DFT results

According to DFT-PBEsol, N5Ti4 (100) [I4/m, tetragonal] (13.2 Å thick film) has a theoretical electronic band gap of 0.00 eV.

According to DFT-HSE06, the point defect Ge_{In} (site 2 of 2) in Al2As3In [P1, triclinic] (1 in every 4 substituted) has a theoretical largest gap near E_F of 0.666 eV and a theoretical occupied-unoccupied gap of 0.000 eV.